Calculated properties

reaction between adsorbed CH and one oxygen adatom giving adsorbed OH and a carbon adatom on the (111) face of rhodium by optB88-vdW//rev-vdW-DF2 (remark: not checked against measurements) => reaction energy (each species adsorbed separately) 0.61 eV
amorphous SiCN:H dielectric whose H atomic fraction is 39% (represented by Si36N22C28H54), reaction Si-CH3 + NH3 → Si-NH2 + CH4 of one molecule with one Si-CH3 bond, at one 1.87 Å bond picked for a low transition state, with the attacked Si bonded to 2 N and 2 C, and the leaving C to 3 H and 1 Si at angles of 109°, 110° and 114° to the bond by PBE0-D3(BJ) on r2SCAN+rVV10 geometries (remark: the same calculation in r2SCAN+rVV10 missed its lab check on reaction energies; the glass is a bond-switching model) => reaction energy (from the free gas and the empty glass, with the by-product removed to the gas, negative if favourable) -0.81 eV